Sr3Te2S (space group I4/mmm), F on S's site
functional: HSE06
remark: further charges may be stable
transition level above valence band (+1/0): 2.35 eV
transition level below conduction band (+1/0): 0.15 eV

hexagonal CaZnOS (space group P6_3mc), vanadium replacing Zn
functional: HSE06
transition level above valence band (+2/+1): 0.48 eV
transition level below conduction band (+2/+1): 3.56 eV
transition level above valence band (+1/0): 2.58 eV
transition level below conduction band (+1/0): 1.46 eV

zinc-blende GaAs (space group F-43m), As on Ga's site next to a vacancy of Ga
functional: HSE06
remark: As_Ga–v_Ga can rearrange into a lower defect
transition level above valence band (0/-1): 0.28 eV
transition level below conduction band (0/-1): 1.07 eV
transition level above valence band (-1/-2): 1.27 eV
transition level below conduction band (-1/-2): 0.08 eV

triclinic C11H16Cl3N5Pd (space group P-1), Vac_C, 2i site at (0.05, 0.22, 0.07)
functional: r2SCAN+rVV10 with HSE06 band edges
remark: further charges may be stable
transition level above valence band (-1/-2): 3.53 eV
transition level below conduction band (-1/-2): 0.33 eV

UO2Cl2 (space group Pnma), F on O's site, site 4c at 0.3 0.25 0.94
functional: r2SCAN with HSE06 band edges
remark: further charges may be stable
transition level above valence band (+1/0): 1.33 eV
transition level below conduction band (+1/0): 2.10 eV

orthorhombic MgZn2S3 (space group Imm2), Al_Mg
functional: HSE06
transition level above valence band (+1/0): 3.64 eV
transition level below conduction band (+1/0): 0.05 eV

Mg6SnO8 (space group Fm-3m), Al on Mg's site
functional: HSE06
remark: further charges may be stable; The perfect crystal gains by a distortion that a defect or a carrier set off in another calculation, so it is probably unstable at 0 K, and these numbers are for the undistorted form
transition level above valence band (+1/0): 5.52 eV
transition level below conduction band (+1/0): 0.05 eV

orthorhombic HfP2S6 (space group Fdd2), Cl_S, 16b position, fractional coordinates 0.01, 0.27, 0.33
functional: DD-RSH-CAM
transition level above valence band (+1/-1): 1.95 eV
transition level below conduction band (+1/-1): 2.06 eV

tetragonal MgGa2SnAs4 (space group I-42m), C_As
functional: HSE06
transition level above valence band (0/-1): 0.03 eV
transition level below conduction band (0/-1): 1.14 eV

Ga3AlP4 (space group P-43m), Mg on Al's site
functional: HSE06
transition level above valence band (0/-1): 0.08 eV
transition level below conduction band (0/-1): 2.22 eV

BaW2TeO9 (space group P21), Sb on Te's site
functional: r2SCAN with HSE06 band edges
remark: further charges may be stable
transition level above valence band (+1/-1): 1.72 eV
transition level below conduction band (+1/-1): 2.89 eV

orthorhombic ZnPt3O6 (space group Cmmm), Cl_O, 4j site at (0, 0.15, 0.5)
functional: r2SCAN with HSE06 band edges
remark: further charges may be stable
transition level above valence band (+1/0): 1.14 eV
transition level below conduction band (+1/0): 0.08 eV